{"formula": "SrNi2As2 (101)", "sg": "I4/mmm, #139", "case": "3.9 Å thick", "xc": "GGA-PBE", "valence band maximum below the vacuum level [eV]": 4.62}
{"formula": "GaAlO3", "sg": "R-3", "case": "(11-20) surface, 7.4 Å film", "xc": "HSE06@PBE", "valence band maximum below the vacuum level [eV]": 8.39}
{"formula": "Li2SnN2 (10-11)", "sg": "P-3m1, #164", "case": "5.1 Å thick", "xc": "PW91", "E_vac − E_CBM [eV]": 2.70}
{"formula": "Si3Ge3N8", "sg": "R-3m", "xc": "PET-OMAD-S (machine-learned potential)", "VRH shear modulus G [GPa]": 207.8, "Hill-averaged Young's modulus [GPa]": 495.5, "highest Γ-point phonon frequency of the simulation cell [1/cm]": 900.2, "energy relative to the composition-weighted average of Si3N4 and Ge3N4 in their Fd-3m forms [meV/atom]": -26.05, "νH": 0.193, "Vickers hardness HV from an empirical formula [GPa]": 31.37}
{"formula": "W2SSe3", "sg": "P3m1, #156", "case": "Fe on the W site (next to 6 Se), with 12.5% iron", "xc": "WC", "total magnetization of the cell [Bohr magnetons]": 2, "largest single-site spin moment (m_max) [Bohr magnetons]": 1.860}
{"formula": "NbWCN", "sg": "Pmma, #51", "case": "Mo on the W site, with 25% molybdenum", "xc": "GGA-PBE", "density of states within about 0.4 eV of the Fermi energy [states/eV per atom]": 0.269}
{"formula": "GaAlSb2 (11-20)", "sg": "R3m, #160", "case": "6.5 Å thick", "xc": "LDA", "average nearest-neighbor distance [Å]": 2.633, "film thickness (nucleus to nucleus) [Å]": 4.870, "smallest interatomic separation [Å]": 2.615}
{"formula": "Zn2SeTe (11-20)", "sg": "R3m, #160", "case": "4.2 Å thick", "xc": "GGA-PBE", "valence band maximum below the vacuum level [eV]": 5.62}
{"formula": "NbSiC2 (11-20)", "sg": "R3m, #160", "case": "9.6 Å thick", "xc": "r²SCAN+rVV10", "work function Φ [eV]": 4.01}
{"formula": "Ag", "sg": "Fm-3m", "case": "(111) surface, 12.0 Å film", "xc": "GGA-PBE", "average nearest-neighbor distance [Å]": 2.922, "film thickness (nucleus to nucleus) [Å]": 9.529, "smallest interatomic separation [Å]": 2.917}
{"formula": "body-centered cubic vanadium", "case": "substitutional Mo, 1 of 32 replaced", "xc": "SCAN", "density of states within about 0.4 eV of the Fermi energy [states/eV per atom]": 1.539}
{"formula": "cadmium oxide (CdO)", "sg": "Fm-3m, #225", "case": "N on the O site, 1 of 16 replaced", "xc": "PBE+D3(BJ)", "remark": "doubtful: it includes the strain energy of another functional's geometry", "substitution energy E_sub [eV]": 4.44}